At the r2SCAN level, TaWMoCo5 (Amm2) shows a net magnetization of 0.47 Bohr magnetons per atom.

At the PET-OMat-S (machine-learned potential) level, orthorhombic Nb$_{4}$WB$_{6}$ (Cmmm) shows an average volume per atom of 10.8 Å^3/atom.

At the PBEsol level, tetragonal TiFeCoSi (P4$_{2}$22) shows a ΔH$_{f}$ of -0.58 eV atom⁻¹.

At the revTPSS level, hexagonal Sc$_{2}$SnN (P6$_{3}$/mmc) shows an electronic DOS in a window of about ±0.2 eV centered on the Fermi energy of 0.316 states/eV per atom.